Simulation summary

At the r2SCAN level, tetragonal InPd12Zr3 in P4/mmm, No. 123 shows an ε2^inter(3 eV) of 16 and an ε2^inter(5 eV) of 8.2.
According to r2SCAN, orthorhombic BaCuCO3F2 in Pbcm, No. 57 has an average spin moment per Cu atom including induced moments of 1 μB.
According to r2SCAN, orthorhombic Al3GaIrSr in Pmma, No. 51 has an electron occupation of the 5d subshell per iridium atom of 8.2, an occupied Ir 5d band center relative to the Fermi level of -3.37 eV, an electron occupation of the 4s subshell per gallium atom of 1.1, an occupied Ga 4s band center relative to the Fermi level of -6.28 eV, an electron occupation of the 4p subshell per gallium atom of 2.4 and an occupied Ga 4p band center relative to the Fermi level of -3.24 eV.
At the r2SCAN level, tetragonal AlAu4La2Si3 in P-4m2, No. 115 shows an ε2^inter(3 eV) of 13 and an ε2^inter(5 eV) of 7.8.
According to r2SCAN+rVV10, monoclinic RbCsGeSeS2 in C2/m, No. 12 has an electron occupation of the 5p subshell per cesium atom of 6.0, a DOS-weighted average of E − E_VBM over occupied Cs 5p states of -7.59 eV, an electron occupation of the 4p subshell per rubidium atom of 6.0, a DOS-weighted average of E − E_VBM over occupied Rb 4p states of -10.15 eV, an electron occupation of the 4s subshell per germanium atom of 1.2 and a DOS-weighted average of E − E_VBM over occupied Ge 4s states of -9.52 eV.
According to r2SCAN, NaC4N3 in P-1 has an elastic constant C45 of 1.7 GPa, an elastic constant C46 of 1.8 GPa and an elastic constant C56 of -2.0 GPa.
At the r2SCAN level, triclinic GaAu4Ag5 in P-1, No. 2 shows a V/N of 17.2 Å³ per atom.
At the r2SCAN level, tetragonal Mg12Y in I4/mmm, No. 139 shows a 450 nm reflectance of 82 %, a 550 nm reflectance of 80 %, a 633 nm reflectance of 80 % and a 650 nm reflectance of 80 %.